According to r2SCAN+D3(BJ), Ga2 S1 Te1 (P-3m1, no. 164) (P-3m1 chemical order, 17% hetero-pairs) has an E − E(P-3m1 order, 0% unlike pairs) of -0.187 meV/atom. According to rSCAN, Al1 C1 Nb1 Ti1 (P-6m2, no. 187) (remark: doubtful: it includes the strain energy of another functional's geometry) has an E − E(P-3m1 order, 0% unlike pairs) of 3.087 meV/atom. According to HSE06, ScTiPbN (P-6m2) (remark: doubtful: it includes the strain energy of another functional's geometry) has an E − E(P-3m1 order, 0% unlike pairs) of 21.32 meV/atom.